DFT results

Task: estimate the DFT (r2SCAN) result for hafnium chromium silicide (Hf4Cr4Si7) (space group I4/mmm).
Answer: nearest neighbours (Si–Si) 2.37 Å, nearest neighbours (Cr–Si) 2.44 Å and nearest neighbours (Hf–Si) 2.70 Å

Q: What does hybrid DFT (HSE06) give for Co2Fe3O24P6Sn (space group P1)?
A: The sizes of the largest moments within atomic spheres (Fe) is 4.04 μB and the sizes of the largest moments within atomic spheres (Co) is 3.15 μB.

Q: What does DFT (r2SCAN) give for Chevrel-phase HgMo6S8?
A: The interband ε2 (3 eV) is 14 and the interband ε2 (5 eV) is 8.9.

Task: estimate the DFT (r2SCAN) result for ruthenium arsenide (RuAs4) (space group P-1).
Answer: mean Bader charge (Ru) 0.07 e and mean Bader charge (As) -0.02 e

Q: What does r2SCAN+rVV10 give for sodium lanthanum uranium sulfide (NaLaUS4) (space group Imma)?
A: The mean Bader charge (Na) is 0.87 e, the mean Bader charge (La) is 1.93 e, the mean Bader charge (U) is 2.14 e and the mean Bader charge (S) is -1.23 e.

Task: estimate the r2SCAN+rVV10 result for C9H6OS (space group Pc).
Answer: energy of formation -0.1 eV/atom

Task: estimate the DFT (r2SCAN) result for Ba8PdAg2Au intermetallic (space group P2/m).
Answer: plasma frequency 1.99 eV, rms Fermi velocity 2.91 ×10⁵ m/s, resistivity times mean free path 39.7 ×10⁻¹⁶ Ω m², lowest plasma frequency 1.64 eV, highest plasma frequency 2.26 eV and resistivity times mean free path along best axis 30.8 ×10⁻¹⁶ Ω m²

Q: What does DFT (r2SCAN) give for ScPdGa2 intermetallic (space group Pnma)?
A: The field gradient Vzz (Sc) is 1.26 ×10²¹ V/m², the field gradient's asymmetry (Sc) is 0.31, the quadrupole coupling size (Sc) is 6.68 MHz, the highest NQR line (Sc) is 1.42 MHz, the field gradient Vzz (Pd) is -3.44 ×10²¹ V/m² and the field gradient's asymmetry (Pd) is 0.49.